Calculated properties

## mercury zinc beryllium telluride HgZnBe3Te4 [P3m1], temperature: 300
Boltzmann equation in PET-MAD, on a structure that the potential relaxed and DFT didn't results
average lattice thermal conductivity at room temperature from the Boltzmann transport equation with a machine-learned potential: 8.48 W/mK
lattice thermal conductivity along the most conductive direction at room temperature from the Boltzmann transport equation with a machine-learned potential: 11.02 W/mK
κ_L along the lowest-κ direction at room temperature (MLIP, BTE): 3.40 W/mK
highest-to-lowest directional ratio of lattice thermal conductivity κ_l at room temperature obtained by solving the BTE with a machine learning potential (MLP): 3.24
average isotopically pure lattice thermal conductivity at room temperature (BTE, machine-learning potential): 9.28 W/mK
avg. phonon linewidth/frequency (300 K, BTE, ML potential): 0.80 %

## VCr2Ge [Fm-3m]
r2SCAN results
formation energy per atom: -0.18 eV atom⁻¹

## Ag3Bi2NaNi4O24V6 [C2/c], (10-1) surface
r2SCAN+U results
E_surf: 0.90 J m-2

## CaYbBe4As4 [P-3m1], temperature: 300, grain: 50
Boltzmann equation in PET-OMat, on a structure that the potential relaxed and DFT didn't results
average lattice thermal conductivity at room temperature from the Boltzmann transport equation with a machine-learned potential: 9.07 W/mK
lattice thermal conductivity along the most conductive direction at room temperature from the Boltzmann transport equation with a machine-learned potential: 12.12 W/mK
κ_L along the lowest-κ direction at room temperature (MLIP, BTE): 2.96 W/mK
highest-to-lowest directional ratio of lattice thermal conductivity κ_l at room temperature obtained by solving the BTE with a machine learning potential (MLP): 4.10
average isotopically pure lattice thermal conductivity at room temperature (BTE, machine-learning potential): 9.13 W/mK
avg. phonon linewidth/frequency (300 K, BTE, ML potential): 0.79 %

## calcium cobalt aluminum arsenide CaCoAl4As2 [R-3m]
r2SCAN results
net magnetization: 0.00 Bohr magnetons per atom

## ordered In1.5Al0.5F3 [R-3]
an optimally tuned hybrid (PBE-based, with a spin-orbit correction) results
theoretical smallest vertical gap minus fundamental gap at the optimally tuned hybrid level: 0.46 eV

## gallium oxide GaO [P42/m]
HSE06 results
theoretical smallest valence-to-conduction band separation at the same k-point: 3.79 eV

## gamma-TeO2 [P212121]
HSE06 results
static dielectric constant κ: 14.0
experimental value: TeO2 (P41212): static permittivity 23.4 (single crystal, 298 K)